Computed values

Within rSCAN, AgAu2VSe4 (P-42m, #111) (remark: doubtful: the cell and its end members may not have kept one structure) is found to have an Au3VSe4–Ag3VSe4 mixing energy (P-43m endmembers as reference) of -0.029 meV atom⁻¹.